Computed values

Formula & Space group & System & Functional & Remark & Result \\
\hline
rhombohedral C5 Mo2 Si2 Ti1 & R3m & +3% [1$\bar{1}$00] uniaxial strain & SevenNet-0 (machine-learned potential) & - & energy relative to the unstrained cell 4.877 meV/atom; uniaxial stress, positive in tension 4.460 GPa \\
hexagonal Ag2 Co1 Cu1 & P$\bar{6}$m2 & (0001)-plane biaxial strain: +0.5% & EAM (force field) & - & energy relative to the unstrained cell 0.509 meV/atom; mean in-plane stress, positive in tension 1.108 GPa \\
AlBN2 & P-4m2 & +1.2% shear strain between [100] and [001] & DFT-LDA & - & energy relative to the unstrained cell 0.783 meV/atom; shear stress 2.642 GPa \\
orthorhombic K1 La1 O6 Sn2 & Amm2 & (010)-plane biaxial strain: -1% & DFT (PBE) & - & energy relative to the unstrained cell 2.712 meV/atom; mean in-plane stress, positive in tension -2.934 GPa \\
MgZnO2 & P3m1 & +1.5% biaxial strain in the (0001) plane, other dimensions held & PET-OMat-S+D3(BJ) (machine-learned potential) & - & energy relative to the unstrained cell 4.732 meV/atom; mean in-plane stress, positive in tension 4.122 GPa \\
orthorhombic Se1 Te2 Zn3 & Cmc2$_1$ & (001)-plane biaxial strain: +1.5% & SevenNet-l3i5 (machine-learned potential) & - & energy relative to the unstrained cell 3.591 meV/atom; mean in-plane stress, positive in tension 1.362 GPa \\
monoclinic NaFeO$_2$ (sodium ferrite) & C2/m & (100)-plane biaxial strain: +1% & SevenNet-0+D3(BJ) (machine-learned potential) & - & energy relative to the unstrained cell 1.366 meV/atom; mean in-plane stress, positive in tension 2.013 GPa \\
orthorhombic Mo1 W2 & Cmme & (001)-plane biaxial strain: +2.4% & EAM (force field) & - & energy relative to the unstrained cell 27.63 meV/atom; mean in-plane stress, positive in tension 11.12 GPa \\
trigonal ordered Hg$_{0.5}$Zn$_{0.5}$Se & P3m1 & +2% [0001] uniaxial strain & SevenNet-l3i5 (machine-learned potential) & - & energy relative to the unstrained cell 2.338 meV/atom; uniaxial stress, positive in tension 1.387 GPa \\
Ca3BN2Br3 & R32 & +1% biaxial strain in the (0001) plane & PET-MAD-S 1.6 (machine-learned potential) & - & energy relative to the unstrained cell 0.710 meV/atom; mean in-plane stress, positive in tension 0.445 GPa \\
rhombohedral As1 Li2 P1 Zn2 & R3m & (0001) plane strained biaxially by +3.6%, remaining dimensions unchanged & CHGNet 0.3.0 (machine-learned potential) & - & energy relative to the unstrained cell 13.11 meV/atom; mean in-plane stress, positive in tension 2.952 GPa \\
orthorhombic Fe3 Ni8 Pt1 & Pmmm & (001)-plane biaxial strain: +3% & MACE-MPA-0 (machine-learned potential) & - & energy relative to the unstrained cell 16.35 meV/atom; mean in-plane stress, positive in tension 6.902 GPa \\
InAlPAs & Pmm2 & -3% biaxial strain in the (001) plane & PET-OMat-S (machine-learned potential) & - & energy relative to the unstrained cell 13.96 meV/atom; mean in-plane stress, positive in tension -3.087 GPa \\
orthorhombic Ni2 O5 Sr3 & Immm & (100)-plane biaxial strain: -2.4% & rigid-ion Morse (force field) & doubtful: it relaxed to a cell whose proportions differ from the given one's by over 8% & energy relative to the unstrained cell 16.29 meV/atom; mean in-plane stress, positive in tension -7.817 GPa \\
cubic disilver oxide & - & (001)-plane biaxial strain: -0.8% & DFT (PBEsol) & - & energy relative to the unstrained cell 0.031 meV/atom; mean in-plane stress, positive in tension -0.045 GPa \\
zinc-blende indium monophosphide & - & (001) plane strained biaxially by +2%, remaining dimensions unchanged & PET-OMat-S+D3(BJ) (machine-learned potential) & - & energy relative to the unstrained cell 8.559 meV/atom; mean in-plane stress, positive in tension 2.566 GPa \\
orthorhombic silicon(IV) selenide & Ibam & (100) plane strained biaxially by +1%, remaining dimensions unchanged & SevenNet-0+D3(BJ) (machine-learned potential) & doubtful: it relaxed to a cell whose proportions differ from the given one's by over 8% & energy relative to the unstrained cell 0.730 meV/atom; mean in-plane stress, positive in tension 0.422 GPa \\
SnSiGe2 & P-4m2 & +1% biaxial strain in the (001) plane & PET-MAD-S 1.6 (machine-learned potential) & - & energy relative to the unstrained cell 1.637 meV/atom; mean in-plane stress, positive in tension 1.011 GPa \\
Pd1 Pt1 S2 Se2 & - & sheet, uniaxial Δa/a$_0$ = +2.25%, with a the shortest lattice vector & PET-OMAD-S+D3(BJ) (machine-learned potential) & - & energy relative to the unstrained cell 4.615 meV/atom; uniaxial stress, positive in tension 1.278 N/m \\
orthorhombic Ba3 O12 Sn4 Sr1 & Pmm2 & -1.2% [100] uniaxial strain & rigid-ion Morse (force field) & doubtful & energy relative to the unstrained cell 1.492 meV/atom; uniaxial stress, positive in tension -2.881 GPa \\
tetragonal Bi1 Pb1 Pd1 & I4mm & (001)-plane biaxial strain: +0.5% & LDA (VWN) & doubtful: it includes the strain energy of another functional's geometry & energy relative to the unstrained cell 2.732 meV/atom \\
tetragonal C3 Sn1 & P$\bar{4}$m2 & +0.8% [001] uniaxial strain & DFT (PBE) & - & energy relative to the unstrained cell 0.802 meV/atom; uniaxial stress, positive in tension 3.358 GPa \\
rhombohedral Al1 C2 Cu1 O6 & R$\bar{3}$ & (0001) plane strained biaxially by +1.5%, remaining dimensions unchanged & DFT (PBEsol) & - & energy relative to the unstrained cell 4.282 meV/atom; mean in-plane stress, positive in tension 4.896 GPa \\
tetragonal C2 Ta1 W1 & P4/mmm & (100)-plane biaxial strain: +3.6% & CHGNet 0.3.0 (machine-learned potential) & - & energy relative to the unstrained cell 13.79 meV/atom; mean in-plane stress, positive in tension 6.017 GPa \\
TiO2(B) & C2/m & -1% biaxial strain in the (001) plane & DFT (PBEsol) & - & energy relative to the unstrained cell 3.006 meV/atom; mean in-plane stress, positive in tension -3.742 GPa \\
trigonal C1 Ge1 Si4 & P3m1 & (0001) plane strained biaxially by +2%, remaining dimensions unchanged & MACE-MPA-0 (machine-learned potential) & - & energy relative to the unstrained cell 7.134 meV/atom; mean in-plane stress, positive in tension 3.175 GPa \\
monoclinic ordered Ga$_{0.6}$Al$_{0.4}$P & Cm & -2% [100] uniaxial strain & DFT-LDA & - & energy relative to the unstrained cell 3.968 meV/atom; uniaxial stress, positive in tension -3.127 GPa \\
tetragonal Hf1 O4 W1 & P4/mmm & (110)-plane biaxial strain: +3% & PET-MAD-S 1.6 (machine-learned potential) & - & energy relative to the unstrained cell 35.47 meV/atom; mean in-plane stress, positive in tension 17.75 GPa \\
BeO & P42/mnm & +2% biaxial strain in the (001) plane, other dimensions held & DFT (PBEsol) & - & energy relative to the unstrained cell 7.694 meV/atom; mean in-plane stress, positive in tension 8.734 GPa \\
monoclinic Cd2 Cl3 P3 Zr2 & C2/m & +3% [001] uniaxial strain & PBE+D3(BJ) & - & energy relative to the unstrained cell 4.549 meV/atom; uniaxial stress, positive in tension 2.204 GPa \\
TiSi2-type RuAl$_2$ & - & +2% [100] uniaxial strain & DFT (PBEsol) & - & energy relative to the unstrained cell 4.967 meV/atom; uniaxial stress, positive in tension 5.910 GPa \\
orthorhombic ordered Hf$_{0.25}$Zr$_{0.75}$O$_2$ & Amm2 & (001) plane strained biaxially by +1.5%, remaining dimensions unchanged & DFT (PBE) & - & energy relative to the unstrained cell 8.171 meV/atom; mean in-plane stress, positive in tension 7.858 GPa \\